{"compound": "Ba2MnPt3Sn4", "space_group": "P-4m2", "system": "119Sn Mössbauer spectroscopy", "method": "DFT-r2SCAN", "⟨δ⟩ relative to CaSnO3 or SnO2 [mm/s]": 1.82}